| formula | space group | case | method | remark | result |
|---|---|---|---|---|---|
| wurtzite GaN with Gd on 8.33% of the cation sites | - | stress-free, one quasi-random Ga44Gd4N48 cell, lowest unconstrained path found for polarization reversal in 48 formula units | PBEsol | not checked against measurements | polarization reversal barrier 93.9 meV per formula unit |
| gas-phase Co(CO)3⁺ production via e⁻ + Co(CO)4 → Co(CO)3⁺ + CO + 2e⁻ | - | - | B2GP-PLYP-D3(BJ)//ωB97X-D3(BJ) | not checked against measurements; spin-contaminated | 0 K thermochemical threshold energy 8.74 eV |
| gas-phase dissociation GeCl3(acac) → GeCl3 + acac | - | acac: acetylacetonato | r²SCAN-D4//ωB97X-D3(BJ) | not checked against measurements | bond dissociation energy at 0 K 2.85 eV |
| a-SiO2 (4.1 OH/nm²) | - | W atom (in F5W; bonded to 5 F, and to O of the surface) of reacted WF6 (split into F5W (on O) and F (on Si)), surface coverage 0.69 nm⁻² | r²SCAN+rVV10 | one small patch, and a learned potential made the glass; the surface is metastable, as it has a lower form; other products may be lower | d_min(W–F) 1.83 Å; length of the longest tungsten–fluorine bond 1.88 Å; adsorbate–surface W–O bond length 1.85 Å; height relative to the topmost heavy atom of the surface before adsorption 0.9 Å |
| reaction Rh(acac)(CO)2* → Rh(CO)2* + acac* on Rh(111) precovered with 10.2 O per nm² | - | 1.57 nm² cell, acac: acetylacetonate | RPBE//rev-vdW-DF2 | a lower path may have been missed; the reactant is unbound in this method, so this means little | activation energy from the adsorbed reactant 1.65 eV |
| CH3N(CH)CH2CN(CH3)CH3 + O → CH3N(C)CH2CN(CH3)CH3 + OH reaction with all species adsorbed on Ni(111) | - | - | harmonic transition-state theory on optB88-vdW//rev-vdW-DF2 | the same calculation in rev-vdW-DF2 missed its lab check on barriers; a lower path, on which other bonds change too, may exist | log10 k_fwd (s⁻¹ per site, unit coverages) at 200 °C 2.7; log10 k_fwd (s⁻¹ per site, unit coverages) at 300 °C 4.7; log10 k_fwd (s⁻¹ per site, unit coverages) at 400 °C 6.0; 300 °C reverse rate constant per site at unit coverages, log10(k/s⁻¹) 1.4 |
| gas-phase dissociative ionization e⁻ + YCl2(NHMe) → YCl2⁺ + NHMe + 2 e⁻ | - | - | r²SCAN-D4//ωB97X-D3(BJ) | not checked against measurements | 0 K thermochemical threshold energy 10.36 eV |
| a-Al2O3 (7.2 OH/nm²) | - | reaction Ta(NMe2)5 → Ta(NMe2)4* + NMe2* (Ta(NMe2)5 = pentakis(dimethylamido)tantalum), 1.11 nm² supercell | rev-vdW-DF2//r²SCAN+rVV10 | r2SCAN+rVV10 missed its lab check on barriers; a higher saddle may lie on the way; a lower path may exist; crowded by its periodic images; includes a rearrangement of the surface; one patch of a glass that a learned potential made; other bonds change too; the slab has a lower form | energy barrier with respect to the adsorbed state 2.73 eV |
| zinc-blende InP | F-43m | vacancy on P's site, charge +3, no free-carrier scattering | r²SCAN + T-matrix and Boltzmann transport | this method missed its lab check on dopants that give free carriers; the defect's scattering is probably a little low; a lower structure may have been missed; this charge state may not be the stable one | kL (300 K, defect conc. 1e17 cm⁻³) 62.7 W/(m K); phonon thermal conductivity at 300 K and a defect density of 1 × 10¹⁸ cm⁻³ 54.0 W/(m K); phonon contribution to the thermal conductivity at 300 K with 1 × 10¹⁹ defects per cm³ 33.7 W/(m K); phonon thermal conductivity at 300 K and a defect density of 1 × 10²⁰ cm⁻³ 15.6 W/(m K); 300 K lattice thermal conductivity at a defect density of 1E21 cm-3 5.53 W/(m K) |
| bare (110) face of molybdenum | - | reaction MoO2Cl2 → MoO2Cl* + Cl* at a full inhibitor layer of chlorotrimethylsilane (bound by SiMe3Cl → SiC3H9* + Cl*; 2.0 per nm²), 1.54 nm² supercell | optB88-vdW//r²SCAN+rVV10 | not checked against measurements; the inhibitors move aside, over an unknown barrier | reaction energy to the adsorbed products, relative to the separated reactants -3.93 eV |
| InGaZnO4 in the amorphous phase | - | O atom (bonded to 3 Ga; 2.92 Å from the defect) at an O vacancy (charge 0; the missing O was bonded to 2 Ga and 1 Zn; nearest metals Ga at 2.3 Å, Zn at 2.7 Å, Ga at 3.1 Å, Ga at 3.2 Å and Zn at 3.5 Å) | LAK on r²SCAN geometries | such values missed their lab check; a learned potential made the glass; includes a lasting rearrangement of the glass | ¹⁷O quadrupolar coupling constant C_Q 5.05 MHz |
| gallium phosphide | - | Na dopant on a Ga site (Na_Ga), charge state -2, free-carrier scattering neglected, defect concentration 1 × 10²⁰ cm⁻³ | r²SCAN + T-matrix and Boltzmann transport | this method missed its lab check on dopants that give free carriers; the defect's scattering is probably a little low | 200 K lattice thermal conductivity 47.9 W/(m K); 400 K lattice thermal conductivity 26.8 W/(m K); 600 K lattice thermal conductivity 19.2 W/(m K) |
| platinum | Fm-3m | free-standing (111) nanofilm (thickness 0.68 nm), 3 ML thick | RPBE on rescaled PBEsol geometries | not checked against measurements | energy ΔE above the bulk crystalline phase (T = 0 K) 0.382 eV atom⁻¹; excess energy per unit nominal surface area at 0 K 1.33 J m⁻² |
| hexagonal boron nitride | - | Al dopant on a B site (Al_B), under the most favourable growth conditions for the dopant, Δμ_Al = -0.54 eV and Δμ_B = 0 eV relative to the elemental phases | r²SCAN+rVV10 with HSE06 band edges | not converged with the cell's size; not checked against measurements | ΔEf(q = 0) with the Fermi energy at the VBM 2.94 eV; ΔEf(q = -1) with the Fermi energy at the VBM 8.02 eV; ΔEf(q = -2) with the Fermi energy at the VBM 13.08 eV; defect formation energy with EF halfway between the VBM and CBM 2.94 eV |
| polar orthorhombic (Pca21) ZrO2 with Ba on 3.12% of the cation sites and compensating vacancies on 1.56% of the O sites | - | no applied stress, one quasirandom Zr31BaO63 supercell, lowest-energy route found for polarity inversion of 32 f.u., path unconstrained | HSE06 on r²SCAN+rVV10 geometries | - | theoretical Eg (at the transition state) 5.41 eV |
| AlN | P63mc | wurtzite structure, in shear on (10-11) along [-12-10], other stresses relaxed | r2SCAN | this method missed its lab check | ideal shear strength (first maximum of the true stress) 23.2 GPa; normalized ideal shear strength τ_max/G 0.174 |